{"compound": "(10-10) 4H-silicon carbide surface", "system": "H-passivated thin film, t = 8.0 Å", "method": "LDA", "ionisation energy [eV]": 5.18}